Cu₂CoMnO₄ (space group I-4m2), (001) plane strained biaxially by +1% | PBE | largest on-site spin moment: 3.463 Bohr magnetons